{"formula": "orthorhombic ordered In0.25Ga0.5Al0.25As", "sg": "Pmm2", "case": "neutral missing As atom (next to 2 Al and 2 In), 32-atom cell, from the pure elements", "xc": "DFT (PBEsol)", "formation enthalpy [eV]": 2.69}
{"formula": "K3NaMo2O8", "sg": "P-3m1", "case": "neutral F interstitial, 42-atom cell, from the pure elements", "xc": "r2SCAN+rVV10", "formation enthalpy [eV]": -1.29}
{"formula": "trigonal PbRbSbCl6", "sg": "P312", "case": "neutral antisite Pb on the Cl sublattice, 27-atom cell, from the pure elements", "xc": "DFT (r2SCAN)", "formation enthalpy [eV]": 2.11}
{"formula": "Sc3O", "sg": "P63/mcm", "case": "neutral Sc vacancy, 24-atom cell, Sc-rich", "xc": "AM05", "remark": "doubtful: it includes the strain energy of another functional's geometry", "formation enthalpy [eV]": 2.34}
{"formula": "Ti4Ir3", "sg": "P63/m", "case": "neutral C interstitial, 28-atom cell, Ti-rich", "xc": "SevenNet-l3i5 (machine-learned potential)", "formation enthalpy [eV]": -0.96}
{"formula": "Bi2S3", "sg": "P-1", "case": "neutral S vacancy (2-fold site), 30-atom cell, Bi-rich", "xc": "OFR2", "remark": "doubtful: it includes the strain energy of another functional's geometry", "formation enthalpy [eV]": 0.99}
{"formula": "monoclinic YGe", "sg": "C2/c", "case": "neutral C at an interstitial site, 32-atom cell, Ge-rich", "xc": "DFT (LDA)", "remark": "doubtful: it includes the strain energy of another functional's geometry", "formation enthalpy [eV]": 1.87}
{"formula": "monoclinic ordered Mg0.25Cd0.75S0.375Se0.625", "sg": "Cm", "case": "neutral missing Cd atom (site 3 of 6), 32-atom cell, from the pure elements", "xc": "hybrid DFT (HSE06)", "remark": "doubtful: it includes the strain energy of another functional's geometry", "formation enthalpy [eV]": 4.90}
{"formula": "monoclinic MgSr2Ba", "sg": "C2/m", "case": "neutral antisite Sr on the Ba sublattice, 32-atom cell, from the pure elements", "xc": "optB88-vdW", "remark": "doubtful: it includes the strain energy of another functional's geometry", "formation enthalpy [eV]": 0.07}
{"formula": "trigonal MnSrTeO6", "sg": "P312", "case": "neutral missing O atom, 27-atom cell, from the pure elements", "xc": "r2SCAN+rVV10", "formation enthalpy [eV]": 3.41}
{"formula": "trigonal ZnMn2O6", "sg": "P-31m", "case": "neutral Cu at an interstitial site, 27-atom cell, from the pure elements", "xc": "DFT (PBEsol)", "remark": "doubtful", "formation enthalpy [eV]": -0.86}
{"formula": "tetragonal SnHgAs2", "sg": "I-42d", "case": "neutral antisite As on the Hg sublattice, 32-atom cell, from the pure elements", "xc": "hybrid DFT (HSE06)", "remark": "doubtful: it includes the strain energy of another functional's geometry", "formation enthalpy [eV]": 1.77}
{"formula": "monoclinic AgY2NaSe4", "sg": "P2/m", "case": "neutral missing Y atom (site 1 of 2), 32-atom cell, from the pure elements", "xc": "DFT (PBEsol)", "formation enthalpy [eV]": 6.39}
{"formula": "monoclinic Al3Ga3ScN7", "sg": "Cm", "case": "neutral missing N atom (site 5 of 7), 42-atom cell, from the pure elements", "xc": "DFT (PBEsol)", "formation enthalpy [eV]": 3.96}
{"formula": "rhombohedral SnHfS2", "sg": "R-3m", "case": "neutral missing Hf atom, 36-atom cell, from the pure elements", "xc": "AM05", "remark": "doubtful: it includes the strain energy of another functional's geometry", "formation enthalpy [eV]": 3.78}
{"formula": "monoclinic Ru3W3NbTa5", "sg": "Pm", "case": "neutral missing W atom (site 3 of 3), 24-atom cell, from the pure elements", "xc": "DFT (r2SCAN)", "formation enthalpy [eV]": 2.59}
{"formula": "tetragonal Pt9Ti2Ge", "sg": "P4/mmm", "case": "neutral O at an interstitial site, 24-atom cell, from the pure elements", "xc": "DFT (r2SCAN)", "formation enthalpy [eV]": 4.31}
{"formula": "orthorhombic TiNiSi", "sg": "Pnma", "case": "neutral Ni-on-Ti antisite, 24-atom cell, from the pure elements", "xc": "SOGGA", "remark": "doubtful: it includes the strain energy of another functional's geometry", "formation enthalpy [eV]": 2.06}
{"formula": "monoclinic ordered PtS0.25Se1.25Te0.5", "sg": "Pm", "case": "neutral missing Pt atom (next to 1 S, 3 Se and 2 Te), 24-atom cell, from the pure elements", "xc": "rev-vdW-DF2", "formation enthalpy [eV]": 2.36}
{"formula": "NbVI6", "sg": "P-31m", "case": "neutral Li interstitial, 24-atom cell, from the pure elements", "xc": "DFT (LDA)", "remark": "doubtful: it includes the strain energy of another functional's geometry", "formation enthalpy [eV]": -1.54}
{"formula": "monoclinic SnGe6Se3Te4", "sg": "Cm", "case": "neutral H at an interstitial site, 56-atom cell, from the pure elements", "xc": "PET-OMAD-S (machine-learned potential)", "formation enthalpy [eV]": 0.95}
{"formula": "In6GaAlP8", "sg": "R3m", "case": "neutral In vacancy (site 5 of 6), 48-atom cell, from the pure elements", "xc": "SevenNet-0 (machine-learned potential)", "formation enthalpy [eV]": 2.54}
{"formula": "rhombohedral Cu3Ti3S8", "sg": "R-3m", "case": "neutral antisite Ti on the Cu sublattice (4-fold site), 28-atom cell, from the pure elements", "xc": "PET-OMAD-S (machine-learned potential)", "formation enthalpy [eV]": -1.78}
{"formula": "cubic Sn3SrBa4O12", "sg": "Im-3m", "case": "neutral missing Sn atom, 40-atom cell, from the pure elements", "xc": "DFT (r2SCAN)", "formation enthalpy [eV]": 12.87}
{"formula": "ordered BiSbSe1.5Te1.5", "case": "neutral antisite Sb on the Te sublattice (3-fold site) in a sheet, 20-atom cell, from the pure elements", "xc": "hybrid DFT (HSE06)", "remark": "doubtful: the cells may differ in a second way, such as a distortion that only some of them made, so their differences needn't come from the stated change", "formation enthalpy [eV]": 1.05}
{"formula": "Ga6AlSb7", "sg": "P1", "case": "neutral Ga-on-Sb antisite (site 2 of 7), 28-atom cell, from the pure elements", "xc": "PET-OMat-S+D3(BJ) (machine-learned potential)", "formation enthalpy [eV]": 1.11}
{"formula": "orthorhombic Pt2K3O4", "sg": "Cmcm", "case": "neutral missing Pt atom (site 1 of 2), 36-atom cell, from the pure elements", "xc": "PET-OMat-S (machine-learned potential)", "formation enthalpy [eV]": 1.82}
{"formula": "tetragonal La4SbTe7", "sg": "P-4m2", "case": "neutral missing Te atom (site 3 of 5), 24-atom cell, from the pure elements", "xc": "rMS-RPBEl", "remark": "doubtful: it includes the strain energy of another functional's geometry", "formation enthalpy [eV]": 0.29}
{"formula": "orthorhombic Ga2AuPdSr", "sg": "Cmme", "case": "neutral missing Pd atom, 30-atom cell, from the pure elements", "xc": "MACE-MPA-0 (machine-learned potential)", "formation enthalpy [eV]": 1.46}
{"formula": "Y4AsSe3", "sg": "Pm-3m", "case": "neutral As vacancy, 32-atom cell, from the pure elements", "xc": "PET-OMat-S (machine-learned potential)", "formation enthalpy [eV]": 3.56}
{"formula": "tetragonal Zn2Ir2B", "sg": "P4/mbm", "case": "neutral missing Zn atom, 40-atom cell, from the pure elements", "xc": "r2SCAN+SOC", "formation enthalpy [eV]": 1.11}
{"formula": "monoclinic BaN3Cl", "sg": "P21/m", "case": "neutral Ar at an interstitial site, 30-atom cell, from the pure elements", "xc": "DFT (r2SCAN)", "formation enthalpy [eV]": 2.03}